Simulation summary

Q: What does r²SCAN + spin-orbit coupling give for HfMnRh4Zn2 (P4/mmm)?
A: The orbital magnetic moment of manganese with spins along the b axis is 0.025 μ_B and the μ_orb of Mn (spins ∥ a) is 0.026 μ_B.

Task: estimate the r2SCAN meta-GGA result for CaLa3Pt3 (R-3).
Answer: max. NQR freq. (La) 3.43 MHz, principal EFG component V_zz at the Pt site -17.1 ×10²¹ V/m² and η of the EFG at Pt 0.77

Task: estimate the r²SCAN + spin-orbit coupling result for Hf1 Ni1 Rh4 Zn2 (P4/mmm).
Answer: E_MCA -0.20 meV per magnetic atom

Q: What does r2SCAN meta-GGA give for Ga5 Lu3 O12 (Ia-3d) (T/K = 300)?
A: The 50% quantile of the κ_L-weighted phonon frequency distribution is 45 cm-1 and the 90% quantile of the κ_L-weighted phonon frequency distribution is 102 cm-1.

Task: estimate the r²SCAN+rVV10 result for the cubic Si(111)/trigonal HfSe2(0001) interface.
Answer: work per unit area to separate the interface into two free surfaces 0.71 J m-2 and interface dipole potential step ΔV -0.88 eV

Q: What does HSE06 + spin-orbit coupling give for negative charge carriers (e⁻) in Ga2 Ir1 (Cmcm)?
A: The thermopower at 900 K for a doping level of 1e+20 cm⁻³ is 5 uV/K and the thermopower at 900 K for a doping level of 1e+21 cm⁻³ is 7 uV/K.

Task: estimate the r²SCAN+U result for O12 S3 V2 (C2/c) (T/K = 300).
Answer: heat-carrier mean free path (median) 21 nm and median τ_ph (heat carriers) 5.7 ps

Q: What does r²SCAN + spin-orbit coupling give for negative charge carriers (e⁻) in Ag1 Au1 In2 O4 (P-6m2) (remark: The undoped crystal's own electrons and holes change the coefficient by 10 μV/K or more up to 10²⁰ per cm³ at 300 K, up to 10²⁰ at 600 K and up to 10²⁰ at 900 K, and the second set's often at heavier doping and lower temperature too. Those values, of which some even have their sign reversed, hang on the overlap, and on giving electrons and holes the same relaxation time. r2SCAN can close a real gap. HSE06 gives these bands a gap of 0.59 eV)?
A: The thermopower at 900 K for a doping level of 1e+20 cm⁻³ is -9 uV/K.

Q: What does r2SCAN meta-GGA give for BaCu(SeO3)2 (C2/c)?
A: The rms atomic displacement of barium per Cartesian direction at 298 K is 0.113 Å, the rms atomic displacement of copper per Cartesian direction at 298 K is 0.112 Å, the rms atomic displacement of selenium per Cartesian direction at 298 K is 0.109 Å and the rms atomic displacement of oxygen per Cartesian direction at 298 K is 0.139 Å.

Task: estimate the r2SCAN meta-GGA result for alpha-BaZn2As2.
Answer: h⁺ polaron eff. mass 0.35 mₑ

Q: What does HSE06 hybrid DFT give for Ca3 Li1 O6 Pt1 (R-3c)?
A: The computed bandgap energy is 0.67 eV.

Q: What does r²SCAN+rVV10 with HSE06 band edges give for trigonal Se(10-10) grown on trigonal GeO2(10-10)?
A: The VBM of Se relative to GeO2 is 4.31 eV and the CBM of Se relative to GeO2 is 0.45 eV.

Task: estimate the r2SCAN meta-GGA result for Co2 Pt1 (C2/m).
Answer: principal EFG component V_zz at the Pt site 4.81 ×10²¹ V/m² and η of the EFG at Pt 0.57

Task: estimate the r²SCAN with HSE06's shift result for amorphous Sb48Ge12Te40 (remark: a learned potential made the glass; this method failed a lab check: Tauc gap, between like materials).
Answer: computed Tauc optical gap 0.428 eV

Task: estimate the r²SCAN + spin-orbit coupling result for Co4 Sc3 Ti1 (P4/mmm).
Answer: magnetocrystalline anisotropy constant -0.051 MJ/m³ and E_MCA -0.0095 meV per magnetic atom

Task: estimate the r²SCAN + spin-orbit coupling result for Al1 Fe1 (Imma).
Answer: μ_orb of Fe (spins ∥ a) 0.060 μ_B and m_orb(Fe) for M ∥ [0 1 0.46] 0.052 μ_B

Task: estimate the HSE06 hybrid DFT result for a statistically disordered mixed crystal of Mg0.643Cd0.357SiAs2 (I-42d).
Answer: computed band-gap bowing 0.05 eV

Task: estimate the r2SCAN meta-GGA result for CaPdAu2 (R-3m).
Answer: principal EFG component V_zz at the Au site -25.1 ×10²¹ V/m², η of the EFG at Au 0.65, magnitude of the Au quadrupole coupling constant 332 MHz and max. NQR freq. (Au) 177 MHz

Q: What does r2SCAN meta-GGA give for the 193Ir Mössbauer resonance in Ir2 Rh6 V1 (C2/m)?
A: The Ir Mössbauer ΔE_Q is 0.62 mm/s, the principal EFG component V_zz at the Ir site is 3.90 ×10²¹ V/m² and the η of the EFG at Ir is 0.37.

Task: estimate the r2SCAN meta-GGA result for glassy As22Te78 (at.%).
Answer: static dielectric constant ε_0 25.836

Task: estimate the r2SCAN meta-GGA result for SrIrCuSi2 (I-4m2).
Answer: magnitude of the Ir quadrupole coupling constant 270 MHz and max. NQR freq. (Ir) 135 MHz

Q: What does r2SCAN meta-GGA give for Au1 La8 Pt5 (I-4)?
A: The principal EFG component V_zz at the Au site is -13.1 ×10²¹ V/m², the η of the EFG at Au is 0.00, the magnitude of the Au quadrupole coupling constant is 174 MHz and the max. NQR freq. (Au) is 86.8 MHz.

Q: What does HSE06 + spin-orbit coupling give for B6 Cr2 Th1 (Immm)?
A: The number density of carriers of each sign without doping at 300 K is 2.9e+21 cm^-3, the number density of carriers of each sign without doping at 600 K is 2.9e+21 cm^-3 and the number density of carriers of each sign without doping at 900 K is 3e+21 cm^-3.

Task: estimate the r2SCAN meta-GGA result for F1 O2 Sb1 (Cc).
Answer: rms atomic displacement of antimony per Cartesian direction at 298 K 0.059 Å, rms atomic displacement of oxygen per Cartesian direction at 298 K 0.085 Å and rms atomic displacement of fluorine per Cartesian direction at 298 K 0.090 Å

Task: estimate the r²SCAN shifted to the HSE06 gap result for Ag1 F5 Sr1 (C2/c).
Answer: direct absorption coefficient at 589 nm 19 per μm

Task: estimate the r²SCAN+rVV10 result for Au2 Ba1 S2 (I4_1/amd).
Answer: magnitude of the Au quadrupole coupling constant 677 MHz and max. NQR freq. (Au) 342 MHz

Q: What does r2SCAN meta-GGA give for B2 Ir2 Rh1 Sc1 (Cmmm)?
A: The principal EFG component V_zz at the Ir site is -8.32 ×10²¹ V/m², the η of the EFG at Ir is 0.97, the magnitude of the Ir quadrupole coupling constant is 164 MHz, the max. NQR freq. (Ir) is 94.1 MHz and the η of the EFG at B is 0.06.

Task: estimate the r²SCAN with HSE06 band edges result for a Cr-for-Mn substitution in Ag1 Mn1 O4 (P2_1/c).
Answer: acceptor level (0/1−) above E_v 0.20 eV and acceptor level (0/1−) below E_c 1.23 eV

Task: estimate the r²SCAN + spin-orbit coupling result for Sr2MnGe2OS6 (P-421m).
Answer: Mn orbital moment for magnetization along the c axis 0.005 μ_B and μ_orb of Mn (spins ∥ a) 0.004 μ_B

Q: What does r²SCAN + spin-orbit coupling give for Ga1 Mn1 Pt5 (P4/mmm)?
A: The Mn orbital moment for magnetization along the c axis is 0.035 μ_B, the Ga orbital moment for magnetization along the c axis is -0.003 μ_B, the μ_orb of Mn (spins ∥ a) is 0.028 μ_B and the μ_orb of Ga (spins ∥ a) is 0.001 μ_B.

Task: estimate the r2SCAN meta-GGA result for TaN on GaSb(110).
Answer: interfacial energy σ 0.91 J m-2

Q: What does r2SCAN meta-GGA give for Ag1 Pt2 V1 (P4/mmm)?
A: The principal EFG component V_zz at the Pt site is 13.1 ×10²¹ V/m² and the η of the EFG at Pt is 0.27.